First-principles data

HSEsol run on Ag1 Ge2 Na5 Se7 (C2/c) finished: V/N = 25.2 A^3/atom
r2SCAN+rVV10 run on CsBa20O20 (Cmmm) finished: V/N = 23.1 A^3/atom
HSE06 run on KHf3V8O24 (P1) finished: V/N = 14.2 A^3/atom
r²SCAN run on CaYAlGeO6 (P21) finished: V/N = 10.3 A^3/atom
r²SCAN run on K1 Pt1 Si1 (P63/mmc) finished: V/N = 25.4 A^3/atom
r²SCAN run on C3 Hf1 Ta2 (P63/mcm) finished: V/N = 11.5 A^3/atom
r²SCAN run on B4 Lu1 Ni1 (Pbam) finished: V/N = 9.2 A^3/atom
r2SCAN+rVV10 run on Ba1 Lu1 Se1 Sn2 Y1 (I-4m2) finished: V/N = 29.1 A^3/atom
r²SCAN run on As3 Sc7 Se1 (P3m1) finished: V/N = 22.7 A^3/atom
r²SCAN run on Al4 Hf1 La8 O24 Sc3 (P4/m) finished: V/N = 12.1 A^3/atom
r²SCAN run on N21 O14 Ti29 (R-3) finished: V/N = 10.1 A^3/atom
r2SCAN+U run on B1 Cu6 F1 Ge5 O17 (P1) finished: V/N = 16.7 A^3/atom